We ran r2SCAN on TiRb2Si6O15 (space group Cc) and found that its effective e33 along the optimum direction is 0.18 C m⁻², its maximum longitudinal piezoelectric strain constant is 2.2 pC/N, its absolute hydrostatic piezoelectric constant dh is 3.1 pC/N, its largest longitudinal piezoelectric voltage constant is 32.9 mV m/N, its largest electromechanical coupling k_t² is 0.5 % and its maximum clamped-film piezoelectric constant e31,f is 0.18 C m⁻².

We ran r2SCAN+rVV10 and r2SCAN on ScY2LaSe6 (space group R3) and found that its effective e33 along the optimum direction is 0.21 C m⁻², its maximum longitudinal piezoelectric strain constant is 4.8 pC/N, its largest shear piezoelectric modulus d is 9.5 pC/N, its absolute hydrostatic piezoelectric constant dh is 2.3 pC/N, its largest longitudinal piezoelectric voltage constant is 30.7 mV m/N and its largest electromechanical coupling k_t² is 0.4 %.